First-principles data

At the GGA-PBEsol level, Ta2Cr2AlC3 (space group P63/mmc) (-0.5% biaxial strain in the (0001) plane) shows an electronic density of states near the Fermi level (within about 0.4 eV) of 0.518 states/eV per atom, a spin polarisation near the Fermi level of 5.45 %, a largest local spin magnetic moment μ<sub>spin</sub> of 0.611 μB, an energy difference ΔE with respect to the unstrained lattice of 0.736 meV per atom and a ⟨σ<sub>∥</sub>⟩ (tension positive) of -2.450 GPa.